Computed values

## cubic Zn4SeS3 (No. 215), Y_Zn, atomically ordered alloy
HSE06 hybrid DFT results
nearest-neighbour Y–S distance, charge state +1: 2.57 Å
distance of the Y atom from the lattice site, charge +1: 0.08 Å